Calculations on C49 HfSi2 [Cmcm] with r²SCAN yield a TD-DFT optical penetration depth δ$_{p}$ at λ = 30.4 nm of 15.4 nm, a TD-DFT optical penetration depth δ$_{p}$ at λ = 58.4 nm of 58.2 nm, a TD-DFT reflectivity R at λ = 30.4 nm of 0.75 % and a TD-DFT reflectivity R at λ = 58.4 nm of 12.3 %.
With r²SCAN, we obtain for Cr$_{2}$CdS$_{4}$ thiospinel a TD-DFT optical penetration depth δ$_{p}$ at λ = 30.4 nm of 58.5 nm, a TD-DFT optical penetration depth δ$_{p}$ at λ = 58.4 nm of 11.6 nm, a TD-DFT reflectivity R at λ = 30.4 nm of 0.15 % and a TD-DFT reflectivity R at λ = 58.4 nm of 12.0 %.
With r²SCAN, we obtain for beta-MnS a TD-DFT optical penetration depth δ$_{p}$ at λ = 30.4 nm of 71.4 nm, a TD-DFT optical penetration depth δ$_{p}$ at λ = 58.4 nm of 16.4 nm, a TD-DFT reflectivity R at λ = 30.4 nm of 0.13 % and a TD-DFT reflectivity R at λ = 58.4 nm of 7.6 %.
Calculations on IrMgY$_{4}$ [F$\bar{4}$3m, cubic] with r²SCAN yield a TD-DFT optical penetration depth δ$_{p}$ at λ = 30.4 nm of 15.5 nm, a TD-DFT optical penetration depth δ$_{p}$ at λ = 58.4 nm of 52.7 nm, a TD-DFT reflectivity R at λ = 30.4 nm of 1.61 %, a TD-DFT reflectivity R at λ = 58.4 nm of 0.20 % and a ratio of the absorption depth at 30.4 nm to that at 58.4 nm of 0.29.
With r²SCAN, we obtain for B2 CoSc a TD-DFT optical penetration depth δ$_{p}$ at λ = 30.4 nm of 9.0 nm, a TD-DFT optical penetration depth δ$_{p}$ at λ = 58.4 nm of 15.7 nm, a TD-DFT reflectivity R at λ = 30.4 nm of 2.29 % and a TD-DFT reflectivity R at λ = 58.4 nm of 3.6 %.
Calculations on Ni2In-type GaPtMn with r²SCAN yield a TD-DFT optical penetration depth δ$_{p}$ at λ = 30.4 nm of 15.4 nm, a TD-DFT optical penetration depth δ$_{p}$ at λ = 58.4 nm of 9.2 nm, a TD-DFT reflectivity R at λ = 30.4 nm of 0.81 % and a TD-DFT reflectivity R at λ = 58.4 nm of 11.6 %.
With r²SCAN, we obtain for ErMn2Si2 [I4/mmm] a TD-DFT optical penetration depth δ$_{p}$ at λ = 30.4 nm of 17.3 nm, a TD-DFT optical penetration depth δ$_{p}$ at λ = 58.4 nm of 25.9 nm, a TD-DFT reflectivity R at λ = 30.4 nm of 1.03 % and a TD-DFT reflectivity R at λ = 58.4 nm of 7.7 %.
Calculations on NbHfC$_{2}$ [R$\bar{3}$m, rhombohedral] with r²SCAN yield a TD-DFT optical penetration depth δ$_{p}$ at λ = 30.4 nm of 6.7 nm, a TD-DFT optical penetration depth δ$_{p}$ at λ = 58.4 nm of 6.7 nm, a TD-DFT reflectivity R at λ = 30.4 nm of 3.21 % and a TD-DFT reflectivity R at λ = 58.4 nm of 32.2 %.
With r²SCAN, we obtain for Ag2SiS3 [P21/c] a TD-DFT optical penetration depth δ$_{p}$ at λ = 30.4 nm of 28.8 nm, a TD-DFT optical penetration depth δ$_{p}$ at λ = 58.4 nm of 14.7 nm, a TD-DFT reflectivity R at λ = 30.4 nm of 0.33 % and a TD-DFT reflectivity R at λ = 58.4 nm of 6.6 %.
Calculations on CuTiVS4 [Pmma] with r²SCAN yield a TD-DFT optical penetration depth δ$_{p}$ at λ = 30.4 nm of 32.8 nm, a TD-DFT optical penetration depth δ$_{p}$ at λ = 58.4 nm of 11.4 nm, a TD-DFT reflectivity R at λ = 30.4 nm of 0.15 % and a TD-DFT reflectivity R at λ = 58.4 nm of 17.7 %.
Calculations on Co$_{9}$Si$_{4}$B$_{2}$ [I$\bar{4}$2m, tetragonal] with r²SCAN yield a TD-DFT optical penetration depth δ$_{p}$ at λ = 30.4 nm of 22.3 nm, a TD-DFT optical penetration depth δ$_{p}$ at λ = 58.4 nm of 7.6 nm, a TD-DFT reflectivity R at λ = 30.4 nm of 0.93 % and a TD-DFT reflectivity R at λ = 58.4 nm of 24.6 %.
With r²SCAN, we obtain for MoHoSr$_{2}$O$_{6}$ [P2$_{1}$/c, monoclinic] a TD-DFT optical penetration depth δ$_{p}$ at λ = 30.4 nm of 11.4 nm, a TD-DFT optical penetration depth δ$_{p}$ at λ = 58.4 nm of 10.8 nm, a TD-DFT reflectivity R at λ = 30.4 nm of 2.73 % and a TD-DFT reflectivity R at λ = 58.4 nm of 4.24 %.